Simulation summary

With HSE06, we obtain for Cd4TeS3 (P-43m) (+2.4% uniaxial strain along [111], other dimensions held) a calculated smallest direct gap of 1.357 eV.